First-principles data

According to SevenNet-l3i5 (machine-learned potential), tetragonal Ir₃Fe (#139) has a lowest q = 0 optical phonon frequency ν_opt (minus sign if imaginary) of 85.58 cm-1.
At the HSE level, tetragonal Cu₂OSe (#122) shows a lowest q = 0 optical phonon frequency ν_opt (minus sign if imaginary) of -25.37 cm-1.
At the HSE level, Pd2P (Fm-3m) (on the lattice of Cu2P) shows a lowest q = 0 optical phonon frequency ν_opt (minus sign if imaginary) of 202.7 cm-1.
At the PET-MAD-S 1.6 (machine-learned potential) level, CsAuC2 (P42/mmc) shows a lowest q = 0 optical phonon frequency ν_opt (minus sign if imaginary) of 11.32 cm-1.
According to optPBE-vdW, antiperovskite SnCa₃O (#221) (+0.75% equibiaxial strain in (110)) has a lowest q = 0 optical phonon frequency ν_opt (minus sign if imaginary) of 104.9 cm-1.
According to HSE, tetragonal TiZrBa₂N₄ (#99) ((001) in-plane biaxial strain of +2.4%, no out-of-plane cell relaxation) has a lowest q = 0 optical phonon frequency ν_opt (minus sign if imaginary) of 71.33 cm-1.
According to r²SCAN+rVV10, monoclinic Ge₃S₅Se (#8) has a lowest q = 0 optical phonon frequency ν_opt (minus sign if imaginary) of 74.99 cm-1.
According to GGA-PBEsol, YCu4Zn2 (I4/mmm) (+2.25% biaxial strain in the (001) plane) has a lowest q = 0 optical phonon frequency ν_opt (minus sign if imaginary) of 92.27 cm-1.
At the r²SCAN level, tetragonal GaRh₂BaAs (#107) (+1% equibiaxial strain in (100)) shows a lowest q = 0 optical phonon frequency ν_opt (minus sign if imaginary) of 85.09 cm-1.
According to GGA-PBEsol, CaMg2Pt3 (P4/mmm) (on the lattice of CaMg2Au3) has a lowest q = 0 optical phonon frequency ν_opt (minus sign if imaginary) of 53.96 cm-1.
At the r²SCAN level, CaAgCl3 (P-31m) shows a lowest q = 0 optical phonon frequency ν_opt (minus sign if imaginary) of 22.06 cm-1, a one-third of the trace of the high-frequency dielectric tensor of 3.084, an isotropically averaged refractive index n(λ → ∞) of 1.756 and a birefringence Δn (ne − no) of -0.065.
At the HSE level, tetragonal Sn₄NiCo (#123) shows a lowest q = 0 optical phonon frequency ν_opt (minus sign if imaginary) of 79.73 cm-1.
According to HSE12s, SnSiC (P-3m1) has a lowest q = 0 optical phonon frequency ν_opt (minus sign if imaginary) of 83.50 cm-1.
According to GGA-PBEsol, hexagonal In₃LiSc₃Si₂ (#189) has a lowest q = 0 optical phonon frequency ν_opt (minus sign if imaginary) of 96.18 cm-1, a phonon-limited basal-plane resistivity at 300 K of 39.24 μΩ-cm, a ρph(300 K) along c of 34.94 μΩ-cm, an electron-phonon coupling strength λ of 0.372 and a mean free path of electrons at 300 K of 5.359 nm.
According to PET-OMat-S (machine-learned potential), Ta2V3Cu (R-3m) has a lowest q = 0 optical phonon frequency ν_opt (minus sign if imaginary) of 128.5 cm-1.
At the r²SCAN level, trigonal Zn₂Pt (#164) shows a lowest q = 0 optical phonon frequency ν_opt (minus sign if imaginary) of 82.89 cm-1.
At the MACE-MPA-0 (machine-learned potential) level, rhombohedral Pb₄SSeTe₂ (#160) shows a lowest q = 0 optical phonon frequency ν_opt (minus sign if imaginary) of 21.13 cm-1.
According to WC, KNaMgTe2 (I-4m2) has a lowest q = 0 optical phonon frequency ν_opt (minus sign if imaginary) of 54.58 cm-1.
At the PET-OMat-S (machine-learned potential) level, monoclinic Ge₅S₄Se (#12) shows a lowest q = 0 optical phonon frequency ν_opt (minus sign if imaginary) of -121.0 cm-1.
According to GGA-PBEsol, Ir2ZnGe (Fm-3m) has a lowest q = 0 optical phonon frequency ν_opt (minus sign if imaginary) of 140.6 cm-1 and a mean free path of electrons at 300 K of 15.79 nm.
According to SevenNet-l3i5+D3(BJ) (machine-learned potential), monoclinic AuAgS (#11) has a lowest q = 0 optical phonon frequency ν_opt (minus sign if imaginary) of 21.67 cm-1.
At the r²SCAN level, orthorhombic La₄Se₃O₄ (#38) ((010) in-plane biaxial strain of -2.4%, no out-of-plane cell relaxation) shows a lowest q = 0 optical phonon frequency ν_opt (minus sign if imaginary) of 34.06 cm-1 and an isotropically averaged refractive index n(λ → ∞) of 2.932.
At the PET-MAD-S 1.6 (machine-learned potential) level, L12 InAg₃ shows a lowest q = 0 optical phonon frequency ν_opt (minus sign if imaginary) of 92.58 cm-1.
At the r²SCAN level, Ti2ZnN (P63/mmc) (+1% biaxial strain in the (0001) plane) shows a lowest q = 0 optical phonon frequency ν_opt (minus sign if imaginary) of 84.84 cm-1.